Computed values

Compound; Space group; Case; Method; Remark; Average volume per atom [Å³ per atom]
Mo2WNbC2Si2; #156; superlattice, 1/1 stacking; DFT-PBEsol; -; 12.6
Ta2Nb2CN2; Pmm2; 2 + 2 superlattice; PET-OMat-S (machine-learned potential); -; 12.3
Pd2GeSi; Pmc21; -; DFT-r2SCAN; -; 15.5
CoPdSi2; #26; -; PET-OMat-S (machine-learned potential); -; 13.3
NiPdCoFe; #47; -; MACE-MPA-0 (machine-learned potential); -; 12.5
GeSnO4; #11; -; DFT-PBE; -; 12.8
CoRu2W; #187; -; MACE-MPA-0 (machine-learned potential); -; 13.8
VHfSiGe; #25; -; DFT (LDA); -; 15.4
TaTiC; #65; -; DFT-PBE; -; 13.6
HfZrN2; P-6m2; -; MACE-MPA-0 (machine-learned potential); -; 12.0
Ga3InP4; #25; -; GFN1-xTB (tight binding); -; 23.1
TiNbRu2; P4/mmm; -; DFT-PBEsol; -; 14.7
Bi4Sn4AuPd; #5; superlattice, 1/1 stacking; MACE-MPA-0 (machine-learned potential); -; 28.0
PdBrCl; #166; superlattice, 2/2 stacking; rev-vdW-DF2; -; 22.4
SnTiHf2C2O2; #6; superlattice, 1/1 stacking; DFT-r2SCAN; -; 15.0
Hf4CN; #119; -; DFT-PBEsol; -; 15.8
Sn2Pt3TeS; #160; -; DFT-PBEsol; doubtful: it relaxed to a cell whose proportions differ from the given one's by over 8%; 20.4
AlTi2C MAX phase; -; -; DFT (LDA); -; 13.2
Sn4SSe2Te; Pmmm; -; MACE-MPA-0 (machine-learned potential); -; 28.4
AlB2N3; #156; -; MACE-MPA-0 (machine-learned potential); -; 7.5
Y4AlGaN6; P-3m1; 2 + 2 superlattice; PET-OMAD-S (machine-learned potential); -; 12.4
SbAsSSeI2; Pm; 1 + 1 superlattice; PBE+D3(BJ); -; 28.6
Pb2Sn2Se2TeS; #123; superlattice, 1/1 stacking; DFT-PBEsol; -; 28.1
Pd2PtMnFe4; #47; superlattice, 2/2 stacking; SevenNet-0 (machine-learned potential); -; 13.1